{"formula": "In-Ga-Zn oxide (amorphous, 3:1:1 metal atomic ratio)", "case": "Zn atom (bonded to 5 O at 1.98 to 2.17 Å), quenched, defect-free, sample ID 7", "xc": "DFT-r2SCAN", "remark": "such values missed their lab check; a learned potential made the glass", "⁶⁷Zn NQCC (C_Q) [MHz]": 23.2, "η_Q": 0.43}
{"formula": "In-Ga-Zn oxide (amorphous, 2:1:3 metal atomic ratio)", "case": "Zn atom (bonded to 4 O; 3.72 Å from the defect) (the higher in coupling of 2 such) at an O vacancy (charge +2; the missing O was bonded to 2 In and 2 Zn; nearest metals In at 2.3 Å, In at 2.6 Å, Zn at 2.7 Å, Zn at 3.0 Å and Zn at 3.1 Å)", "xc": "LAK on r2SCAN geometries", "remark": "such values missed their lab check; a learned potential made the glass", "⁶⁷Zn NQCC (C_Q) [MHz]": 28.9}
{"formula": "In-Ga-Zn oxide (amorphous, 5:1:3 metal atomic ratio)", "case": "Zn atom (bonded to 4 O; 3.11 Å from the defect) at interstitial H (charge -1; as a hydroxyl; nearest metals Zn at 2.5 Å, Zn at 2.8 Å, In at 2.8 Å, In at 2.8 Å and Zn at 2.8 Å)", "xc": "LAK on r2SCAN geometries", "remark": "such values missed their lab check; a learned potential made the glass; it may ionize in a larger cell; metals trap two of the electrons, and in HSE06 such forms are almost never as stable as charge +1; includes a lasting rearrangement of the glass; the sign means little, as η is near 1", "⁶⁷Zn NQCC (C_Q) [MHz]": -17.8}
{"formula": "amorphous ternary oxide containing gallium and zinc in a mole ratio of 1 to 5", "case": "Zn atom (bonded to 4 O; 3.76 Å from the defect) at an O vacancy (charge +2; the missing O was bonded to 1 Ga and 2 Zn; nearest metals Ga at 1.8 Å, Zn at 2.1 Å, Zn at 2.5 Å, Zn at 3.2 Å and Zn at 3.6 Å)", "xc": "LAK on r2SCAN geometries", "remark": "such values missed their lab check; a learned potential made the glass", "⁶⁷Zn NQCC (C_Q) [MHz]": 28.8}
{"formula": "amorphous ternary oxide containing indium and zinc in a mole ratio of 1 to 2", "case": "Zn atom (bonded to 4 O at 1.93 to 2.00 Å), quenched, defect-free, sample ID 3", "xc": "HSE06 on r2SCAN geometries", "remark": "such values missed their lab check; a learned potential made the glass", "⁶⁷Zn NQCC (C_Q) [MHz]": 17.6}
{"formula": "amorphous ternary oxide containing indium and zinc in a mole ratio of 1 to 3", "case": "Zn atom (neighbours O at 1.80, 1.86 and 2.05 Å; nearest metal Zn at 3.01 Å; 2.32 Å from the defect) at an O vacancy (charge +2; the missing O was bonded to 1 In and 3 Zn; nearest metals Zn at 2.3 Å, Zn at 2.3 Å, Zn at 2.5 Å, In at 2.5 Å and Zn at 3.1 Å)", "xc": "DFT-r2SCAN", "remark": "such values missed their lab check; a learned potential made the glass; includes a lasting rearrangement of the glass; the sign means little, as η is near 1", "⁶⁷Zn NQCC (C_Q) [MHz]": 49.6, "η_Q": 0.93}
{"formula": "amorphous ternary oxide containing gallium and zinc in a mole ratio of 1 to 2", "case": "Zn atom (bonded to 4 O; 2.46 Å from the defect) at interstitial H (charge -1; as a hydroxyl; nearest metals Zn at 2.2 Å, Zn at 2.4 Å, Zn at 2.5 Å, Zn at 2.6 Å and Zn at 2.7 Å)", "xc": "DFT-r2SCAN", "remark": "such values missed their lab check; a learned potential made the glass; metals trap two of the electrons, and in HSE06 such forms are almost never as stable as charge +1; includes a lasting rearrangement of the glass", "⁶⁷Zn NQCC (C_Q) [MHz]": 27.0, "η_Q": 0.85}
{"formula": "amorphous ternary oxide containing indium and zinc in a mole ratio of 2 to 1", "case": "Zn atom (neighbours O at 1.90, 1.90 and 1.96 Å; nearest metal Zn at 2.95 Å; 2.38 Å from the defect) at an O vacancy (charge +2; the missing O was bonded to 2 In and 1 Zn; nearest metals In at 2.1 Å, Zn at 2.4 Å, In at 3.0 Å, Zn at 3.0 Å and In at 3.2 Å)", "xc": "LAK on r2SCAN geometries", "remark": "such values missed their lab check; a learned potential made the glass; includes a lasting rearrangement of the glass", "⁶⁷Zn NQCC (C_Q) [MHz]": 48.3, "η_Q": 0.51}